FeSi2 in Pmmn
functional: r²SCAN
density ρ: 5.11 g/cm3
cohesive energy per atom: 4.67 eV/atom
N(EF): 0.32 per eV per atom
observed: FeSi2 (Cmce): density 4.9 g/cm³ (300 K)

LiCl (lithium chloride) in P6_3mc
functional: r²SCAN
compression modulus: 26 GPa
observed: LiCl (Fm-3m): bulk modulus 29.8 GPa

hafnium sulfide Hf4S5 in Pmn2_1
functional: r²SCAN+rVV10
formation energy from the elements: -1.74 eV/atom

Cu2TiO5 in C2/c
functional: r²SCAN
density ρ: 5.29 g/cm3
decomposition energy (negative if stable): 143 meV atom⁻¹
cohesive energy per atom: 4.83 eV/atom

Cs9TaAs8I6 in P4, (210) surface
functional: r²SCAN+rVV10
specific surface energy: 0.23 J/m2

barium nickel carbide BaNiC in I4/mmm
functional: r²SCAN
V/N: 21.4 Å3/atom

YAuTeS in P3m1
functional: r²SCAN+rVV10
V/N: 26.7 Å3/atom

intermetallic ScAl4Bi4 in Pm
functional: r²SCAN+rVV10
formation energy from the elements: -0.14 eV/atom